DFT results

| formula | space group | system | theory | remark | result |
|---|---|---|---|---|---|
| hexagonal MgPtSn | P6̄2m | aluminum substituting for platinum (next to 3 Mg and 6 Sn), substitution level 1/9 | M06-SX | - | DOS near E_F (about ±0.4 eV) 0.238 states/eV per atom |
| triclinic Ba₃NiRu₂Ir₃Sb₅As | P1 | - | DFT-r2SCAN | - | DOS near E_F (about ±0.4 eV) 0.561 states/eV per atom; mixing energy relative to Ba₃NiRu₂Ir₃As₆ and Ba₃NiRu₂Ir₃Sb₆ in the F222 structure 4.272 meV per atom |
| Tl2CuNiF6 | P4/mmm | Zn substituting for Tl, 1 in 6 | DFT-HSE06 | not the ground state; doubtful: the cell isn't fully relaxed | DOS near E_F (about ±0.4 eV) 0.063 states/eV per atom; spin polarisation in the vicinity of the Fermi level -100 %; net spin magnetic moment per cell 8 μ_B; max. atomic spin moment m_s 1.807 μ_B |
| orthorhombic ThCrS₃ | Pnma | - | rVV10+SOC | not the ground state | DOS near E_F (about ±0.4 eV) 0.459 states/eV per atom; max. atomic spin moment m_s 1.974 μ_B; maximum absolute m_orb over all atomic sites 0.011 μ_B |
| rhombohedral Ca₂Pd₆Si | R3̄m | tin substituting for silicon, substitution level 1/4 | DFT-PBEsol | - | DOS near E_F (about ±0.4 eV) 0.246 states/eV per atom |
| monoclinic HfPtCd | P2₁/m | - | DFT-r2SCAN | - | DOS near E_F (about ±0.4 eV) 0.441 states/eV per atom |
| monoclinic Mg₄Pd₅Au₄ | C2/m | mercury substituting for gold (site 1 of 2), 25% Hg doping | r2SCAN+rVV10 | - | DOS near E_F (about ±0.4 eV) 0.316 states/eV per atom |
| tetragonal V₅Mo₄ | I4/mmm | neutral nitrogen interstitial, simulation box of 27 atoms | r2SCAN+SOC | - | DOS near E_F (about ±0.4 eV) 0.764 states/eV per atom |